Calculated properties

With DFT-r2SCAN, we obtain for GdTa3O9 in P21/m a modulus of elasticity in shear of 93 GPa and an E of 230 GPa.
Calculations on Mo3GaSi5 in P2 with DFT-r2SCAN yield a modulus of elasticity in shear of 161 GPa and an E of 384 GPa.
Calculations on K8Tl3MgNbO3F12 in I4mm with DFT-r2SCAN yield a modulus of elasticity in shear of 19 GPa and an E of 50 GPa.
With r2SCAN+rVV10, we obtain for LiSnAsTe in I212121 a modulus of elasticity in shear of 14 GPa and an E of 37 GPa.
Calculations on Ta7WSi16 in P3_121 with DFT-PBEsol yield a modulus of elasticity in shear of 153 GPa and an E of 366 GPa.
Calculations on VSbO5 in P2_1/c with r2SCAN+U+rVV10 yield a modulus of elasticity in shear of 80 GPa and an E of 203 GPa.
With DFT-r2SCAN, we obtain for SrPt2Si2 in P4/nmm a modulus of elasticity in shear of 42 GPa and an E of 114 GPa.
With r2SCAN+D4, we obtain for YGaI in P-3m1 a modulus of elasticity in shear of 18.9 GPa and an E of 46.9 GPa.
Calculations on Sc4Rh3Sn in P4/mmm with DFT-r2SCAN yield a modulus of elasticity in shear of 50 GPa and an E of 131 GPa.
Calculations on CsCoZr3SiS3 in R-3m with DFT-r2SCAN yield a modulus of elasticity in shear of 46 GPa and an E of 118 GPa.
Calculations on Ti5Re3Ru in I4mm with DFT-r2SCAN yield a modulus of elasticity in shear of 76 GPa and an E of 204 GPa.
With r2SCAN+U, we obtain for CuMg6Ni11O18 in P1 a modulus of elasticity in shear of 112 GPa and an E of 282 GPa.
With DFT-r2SCAN, we obtain for Be4HgPo4Te in I-4 a modulus of elasticity in shear of 29 GPa and an E of 72 GPa.
Calculations on K4(HNO3)3(NO3)4 in P1 with r2SCAN+rVV10 yield a modulus of elasticity in shear of 5 GPa and an E of 13 GPa.
Calculations on Li2BaSrGa2N4 in P2_1/c with r2SCAN+rVV10 yield a modulus of elasticity in shear of 52 GPa and an E of 131 GPa.
With DFT-r2SCAN, we obtain for Gd(CN2)F in Pnma a modulus of elasticity in shear of 23 GPa and an E of 62 GPa.
With DFT-r2SCAN, we obtain for Ti3W4C7 in R-3m a modulus of elasticity in shear of 251 GPa and an E of 604 GPa.
With DFT-r2SCAN, we obtain for BaSrCuSF3 in P4/nmm a modulus of elasticity in shear of 33 GPa and an E of 85 GPa.
With DFT-r2SCAN, we obtain for RuIrSb2Te2 in P21 a modulus of elasticity in shear of 45 GPa and an E of 121 GPa.
With r2SCAN+rVV10, we obtain for K2Ba4C12H7 in P-3m1 a modulus of elasticity in shear of 49 GPa and an E of 119 GPa.
With r2SCAN+D4, we obtain for YBi4Te2 in R-3m a modulus of elasticity in shear of 9 GPa and an E of 24 GPa.
Calculations on Na2La4Ge2Te3 in P-3m1 with DFT-r2SCAN yield a modulus of elasticity in shear of 26 GPa and an E of 66 GPa.
Calculations on Ba6Ti3Te2O18 in R-3m with DFT-r2SCAN yield a modulus of elasticity in shear of 80 GPa and an E of 201 GPa.
With DFT-r2SCAN, we obtain for Mn2CoSn in Imm2 a modulus of elasticity in shear of 43 GPa and an E of 113 GPa.